Formula	Space group	Method	Remark	Energy of mixing ΔE_mix (reference states: VPd2 and TiPd2, both in space group Immm) [meV atom⁻¹]
monoclinic Ti3VPd8	C2/m	DFT-HSE06	doubtful: it includes the strain energy of another functional's geometry	-32.74